Simulation summary

crystal; case; theory; remark; intensity-weighted harmonic frequency ΣI_iω_i/ΣI_i [cm^-1]
Si(111) slab with a single H atom adsorbed on every top-layer atom; "band of the rock of CH2 bonded to C and N (mixed with the rock of CH3 bonded to C; 3 modes per cell) at the reacting site after the step Si-H* + Hf(NEtMe)4 → Si-Hf(NEtMe)3* + HNEtMe, 1.2 nm² cell"; PBEsol; the product may have lower forms; 760